Simulation summary

* hexagonal gallium nitride, point defect Sb(Ga), charge +1, 1 unpaired electron, no free-carrier scattering, 1e20 defects/cm³: r2SCAN + T-matrix and Boltzmann transport (remark: this method missed its lab check on dopants that give free carriers; the defect's scattering is probably a little low; leaves out scattering by the defect's spin or reorientation) mean phonon-defect scattering rate from the force-constant change alone (1 THz) 10 ns⁻¹, mean phonon-defect scattering rate from the force-constant change alone (1.5 THz) 350 ns⁻¹, mean phonon-defect scattering rate from the force-constant change alone (2 THz) 250 ns⁻¹, mean phonon-defect scattering rate from the force-constant change alone (3 THz) 80 ns⁻¹, mean phonon-defect scattering rate from the force-constant change alone (4 THz) 65 ns⁻¹, mean phonon-defect scattering rate from the force-constant change alone (6 THz) 41 ns⁻¹
* beta-gallium oxide (space group C2/m), point defect P(i), charge +5, no free-carrier scattering, 1e20 defects/cm³: PBEsol (partly with r2SCAN force constants) + T-matrix and Boltzmann transport (remark: the same calculation in r2SCAN missed its lab check on dopants that give free carriers; the defect's scattering is probably a little low; the longest shear waves are probably too slow; rough, as a distortion around the defect is nearly unstable) mean phonon-defect scattering rate from the force-constant change alone (1 THz) 440 ns⁻¹
* bixbyite indium oxide (space group Ia-3), point defect N(O), charge -1, no free-carrier scattering, 1e20 defects/cm³: HSE06 (partly with r2SCAN force constants) + T-matrix and Boltzmann transport (remark: the same calculation in r2SCAN missed its lab check on dopants that give free carriers; the defect's scattering is probably a little low) mean phonon-defect scattering rate from the force-constant change alone (0.5 THz) 0.0034 ns⁻¹, mean phonon-defect scattering rate from the force-constant change alone (1 THz) 0.053 ns⁻¹, mean phonon-defect scattering rate from the force-constant change alone (1.5 THz) 0.28 ns⁻¹, mean phonon-defect scattering rate from the force-constant change alone (2 THz) 0.99 ns⁻¹, mean phonon-defect scattering rate from the force-constant change alone (3 THz) 6.5 ns⁻¹, mean phonon-defect scattering rate from the force-constant change alone (4 THz) 13 ns⁻¹
* cubic boron arsenide, point defect Co(i), charge +1, 2 unpaired electrons, no free-carrier scattering, 1e20 defects/cm³: HSE06 (partly with r2SCAN force constants) + T-matrix and Boltzmann transport (remark: the same calculation in r2SCAN missed its lab check on dopants that give free carriers; leaves out scattering by the defect's spin or reorientation; from a small supercell, whose images affect the defect strongly) mean phonon-defect scattering rate from the force-constant change alone (1.5 THz) 0.068 ns⁻¹, mean phonon-defect scattering rate from the force-constant change alone (2 THz) 0.23 ns⁻¹, mean phonon-defect scattering rate from the force-constant change alone (3 THz) 1.6 ns⁻¹, mean phonon-defect scattering rate from the force-constant change alone (4 THz) 12 ns⁻¹, mean phonon-defect scattering rate from the force-constant change alone (6 THz) 70 ns⁻¹, mean phonon-defect scattering rate from the force-constant change alone (8 THz) 71 ns⁻¹